First-principles data

| compound | case | method | remark | result |
|---|---|---|---|---|
| one Ni atom on unsupported monolayer 1H-MoS2 with a 21.8° tilt boundary of pentagon-heptagon pairs, Mo-Mo bonded | TS for passing through the sheet | r²SCAN+rVV10 | - | distance from the sheet's mid-plane 0.30 Å; Bader charge of Ni 0.09 e; Hirshfeld moment of Ni 0.73 μB; net spin moment 2 μB; shortest Ni-S distance 2.21 Å; shortest Ni-Mo distance 2.39 Å |
| single Ir atom on freestanding monolayer h-BN with one B vacancy | TS for passing through the sheet | r²SCAN+rVV10 | - | distance from the sheet's mid-plane 0.30 Å; Bader charge of Ir 0.90 e; Hirshfeld moment of Ir 0.00 μB; net spin moment 0 μB; shortest Ir-N distance 1.84 Å; deformation energy of the sheet 1.07 eV |
| single lead adatom on suspended monolayer InSe without defects | at its adsorption site | r²SCAN+rVV10 | this method missed its lab check | distance from the sheet's mid-plane 4.48 Å |
| Cd adatom on free-standing 1L 1H-WS2 with one V_W point defect | at its adsorption site | r²SCAN+rVV10 | this method missed its lab check | distance from the sheet's mid-plane 0.00 Å |
| one copper atom on a suspended hexagonal BN single layer with a four-atom nanopore centred on a missing N site, its three neighbours also missing | at its adsorption site | r²SCAN+rVV10 | this method missed its lab check | distance from the sheet's mid-plane 0.10 Å |
| isolated Mo atom on substrate-free 1H-WS2 single layer with a through-thickness S divacancy, one S atom missing from each face at the same lateral site | TS for passing through the sheet | r²SCAN+rVV10 | - | distance from the sheet's mid-plane 0.45 Å; Bader charge of Mo 0.17 e; Hirshfeld moment of Mo 0.00 μB; net spin moment 0 μB; shortest Mo-W distance 2.22 Å; shortest Mo-S distance 2.65 Å |
| isolated Nb atom on substrate-free 1H-WSe2 single layer with a through-thickness Se divacancy, one Se atom missing from each face at the same lateral site | at its adsorption site | r²SCAN+rVV10 | this method missed its lab check | distance from the sheet's mid-plane 1.82 Å |
| isolated Y atom on substrate-free 1H-MoSe2 single layer with a through-thickness Se divacancy, one Se atom missing from each face at the same lateral site | at its adsorption site | r²SCAN+rVV10 | this method missed its lab check | distance from the sheet's mid-plane 2.28 Å |